hybrid DFT (HSE06) gives the (11-20) surface of In5P4As (R-3m) (7.7 Å film) (remark: doubtful: it includes the strain energy of another functional's geometry) a surface formation energy of 0.58 J/m².

DFT (PBEsol) gives N substituting for S (site 8 of 9) in a sheet of W2Mo3S9Se (5.56% N) (remark: doubtful) an E_vac − E_F of 5.44 eV.

DFT (r2SCAN) gives a (112̄0) slab of Cu₃Ca (R3̄m) (6.2 Å thick layer) (remark: doubtful) a near-Fermi-level density of states (DOS, window half-width ≈ 0.2 eV) of 0.370 states/eV per atom.

PET-MAD-S 1.6 (machine-learned potential) predicts that K₄AsP₃H₄ (P1) has a bulk modulus B of 12 GPa.

DFT (r2SCAN) gives a neutral Ge-on-Rh antisite in CaRhGe2 (C2/m) (32-atom cell, from the pure elements) an energy of formation of 1.15 eV.

DFT (r2SCAN) gives Al₂Sc (P6/mmm) a near-Fermi-level density of states (DOS, window half-width ≈ 0.2 eV) of 0.360 states/eV per atom and an avg. Fermi velocity v_F of 5.872 10⁵ m/s.

PET-OMAD-S (machine-learned potential) predicts that a Sb-on-Te substitution (Sb_Te) (site 4 of 4) in Ge₇S₂SeTe₄ (Cm) (1 of 12 replaced) (remark: doubtful: the cells may differ in a second way, such as a distortion that only some of them made, so their differences needn't come from the stated change) has a substitution energy E_sub of 0.77 eV.

rVV10 gives a free-standing 2D crystal of CrSeI (P2₁/m) (1-layer) a maximum site-projected spin moment of 2.965 μB.

DFT (r2SCAN) gives a (001) slab of NiZrSi (I4/mmm) (6.5 Å thick layer) an E_vac − E_F of 2.97 eV.

DFT (PBEsol) gives Sn₂La₄O (I4/mmm) (remark: without LO-TO splitting) a highest optical phonon frequency at Γ of 364 cm-1.

hybrid DFT (HSE06) gives the (100) surface of NaAgIn2Te4 (I-42m) (16.0 Å film) a computed direct gap E_g,dir of 1.026 eV.

AM05 predicts that neutral interstitial B (Bᵢ) in Cu₂Sr₅O₈ (I4/mmm) (45 atoms/cell) (remark: doubtful) has a computed largest eigenvalue gap in the neighborhood of the Fermi level of 0.283 eV.